First-principles data

Compound & Space group & Method & Remark & Result \\
\hline
BaRhIn2 & Cmcm & r2SCAN meta-GGA & metallic, and in good metals electrons carry most of the heat & electronic thermal conductivity by Wiedemann Franz at 300 K 24 W/(m K); bulk over shear modulus 1.95; longitudinal sound speed 3.27 km/s; transverse sound speed 1.80 km/s; mean sound speed 2.01 km/s; Debye temperature 202 K; minimum lattice thermal conductivity 0.43 W/(m K) \\
Sr$_{2}$Ca(PO$_{4}$)$_{2}$ & R$\bar{3}$m, #166 & r2SCAN meta-GGA & - & hole mass (in the ab plane) 5.0 m_e; hole mass (along c) 1.8 m_e \\
KMn(SO$_{4}$)$_{2}$ & P$\bar{1}$, #2 & r2SCAN+U & - & site moments (Mn) 3.38 μB \\
Ca2Co2Ge2C & C2/m & r2SCAN meta-GGA & - & states at the Fermi level per eV per atom of its element (Ca 3d) 0.27; states at the Fermi level per eV per atom of its element (Co 3d) 0.66; states at the Fermi level per eV per atom of its element (Ge 4s) 0.020; states at the Fermi level per eV per atom of its element (Ge 4p) 0.34; states at the Fermi level per eV per atom of its element (C 2p) 0.23 \\
Ca$_{5}$Mg$_{3}$Cl$_{16}$ & Cm, #8 & r2SCAN+rVV10 & - & energy above hull 34 meV/atom; cohesive energy 4.12 eV/atom; density 2.23 g/cm³ \\
CsK2CeF6 & #146 & r2SCAN+U & - & calculated least direct gap 2.17 eV \\
Sr2CdCl6 & P21/c & r2SCAN+rVV10 & - & field gradient Vzz (Sr) -3.35 ×10²¹ V/m²; field gradient's asymmetry (Sr) 0.16; quadrupole coupling size (Sr) 24.7 MHz; highest NQR line (Sr) 4.11 MHz; field gradient Vzz (Cd) -3.96 ×10²¹ V/m²; field gradient's asymmetry (Cd) 0.97 \\
La$_{5}$PtGa$_{2}$ & Pbam, #55 & r2SCAN meta-GGA & - & interband ε2 (3 eV) 6.8; interband ε2 (5 eV) 6.7 \\